Computed values

r2SCAN+rVV10 shifted to the HSE06 gap run on Br4 C6 Na1 O2 (space group No. 14) finished: refractive index at 589 nm (along b) = 1.29, refractive index at 589 nm (at 9° from c) = 2.06, refractive index at 589 nm (nearly perpendicular to the bc plane) = 2.42
r2SCAN+U shifted to the HSE06 gap run on Ge1 Mg1 Mn1 O4 (space group No. 74) finished: refractive index at 589 nm (along a) = 1.88, refractive index at 589 nm (along b) = 1.91, refractive index at 589 nm (along c) = 1.89
r2SCAN shifted to the HSE06 gap + SOC run on Ac2 I2 Pb1 (space group No. 166) finished: refractive index at 589 nm (across c) = 2.31, refractive index at 589 nm (along c) = 3.15
r2SCAN shifted to the HSE06 gap run on K1 O5 Pa1 Ti1 (space group No. 15) finished: refractive index at 589 nm (at 3° from a) = 1.88, refractive index at 589 nm (along b) = 1.93, refractive index at 589 nm (nearly perpendicular to the ab plane) = 1.93
r2SCAN shifted to the HSE06 gap run on LiBH3 (space group C2/m) finished: refractive index at 589 nm (along b) = 1.76, refractive index at 589 nm (at 26° from a) = 1.77, refractive index at 589 nm (at 43° from c) = 1.81
r2SCAN shifted to the HSE06 gap run on In1 Na3 O4 Rb2 (space group No. 58) finished: refractive index at 589 nm (along a) = 1.77, refractive index at 589 nm (along b) = 1.75, refractive index at 589 nm (along c) = 1.76
r2SCAN shifted to the HSE06 gap run on Li1 Mg1 O2 Rb1 (space group No. 12) finished: refractive index at 589 nm (along b) = 1.68, refractive index at 589 nm (at 24° from c) = 1.70, refractive index at 589 nm (at 51° from a) = 1.72
r2SCAN+rVV10 shifted to the HSE06 gap run on Cd3 Cl8 Sr1 (space group No. 166) finished: refractive index at 589 nm (across c) = 1.84, refractive index at 589 nm (along c) = 1.80